DFT results

According to r2SCAN+rVV10, the La<sub>3</sub>In<sub>4</sub>Ge(310) surface (space group I4/mcm) has an E<sub>vac</sub> − E<sub>F</sub> of 3.55 eV.
According to DFT (r2SCAN), the (01-18) facet of AsCePd5 (space group No. 148) has an E<sub>vac</sub> − E<sub>F</sub> of 4.27 eV.
According to DFT (r2SCAN), the (10-13) surface of LaNiSb (space group P63/mmc) (no spin) has an E<sub>vac</sub> − E<sub>F</sub> of 2.72 eV.
According to DFT (r2SCAN), the Ir<sub>2</sub>NbAl(112) surface (space group I4/mmm) has an E<sub>vac</sub> − E<sub>F</sub> of 4.56 eV.
At the DFT (r2SCAN) level, the (100) surface of SmGa (space group Fm-3m) shows an E<sub>vac</sub> − E<sub>F</sub> of 3.76 eV.
At the DFT (r2SCAN) level, the Pd<sub>3</sub>Pb<sub>2</sub>As(100) surface (space group Cmc2<sub>1</sub>) shows an E<sub>vac</sub> − E<sub>F</sub> of 3.99 eV.
According to DFT (r2SCAN), the CaLa<sub>8</sub>Ir<sub>4</sub>(10-1) surface (space group C2/m) has an E<sub>vac</sub> − E<sub>F</sub> of 2.60 eV.
At the r2SCAN+rVV10 level, the La<sub>10</sub>Sb<sub>3</sub>Te<sub>3</sub>(10-12) surface (space group P-62m) shows an E<sub>vac</sub> − E<sub>F</sub> of 2.86 eV.
According to DFT (r2SCAN), the Sr<sub>5</sub>Bi<sub>3</sub>(0001) surface (space group P6<sub>3</sub>/mcm) has an E<sub>vac</sub> − E<sub>F</sub> of 1.97 eV.
At the DFT (r2SCAN) level, the pyrochlore neodymium ruthenate(110) surface shows an E<sub>vac</sub> − E<sub>F</sub> of 4.35 eV.
According to DFT-LDA, the (10-10) surface of Ti2InN (space group P63/mmc) has an E<sub>vac</sub> − E<sub>F</sub> of 4.12 eV.
At the DFT (r2SCAN) level, the Ba<sub>2</sub>V<sub>2</sub>O<sub>5</sub>(102) surface (space group P4/mmm) shows an E<sub>vac</sub> − E<sub>F</sub> of 2.55 eV.
According to DFT (r2SCAN), the (001) surface of Au2InGa (space group P21/m) has an E<sub>vac</sub> − E<sub>F</sub> of 4.15 eV.
According to DFT (r2SCAN), the epsilon-iron monosilicide(100) surface (without spin polarization) has an E<sub>vac</sub> − E<sub>F</sub> of 4.57 eV.
At the DFT (r2SCAN) level, the (113) surface of PrHfPd6 (space group P4/mmm) shows an E<sub>vac</sub> − E<sub>F</sub> of 3.95 eV.
At the DFT (r2SCAN) level, the tungsten digermanide(102) surface (space group Pnma) shows an E<sub>vac</sub> − E<sub>F</sub> of 4.50 eV.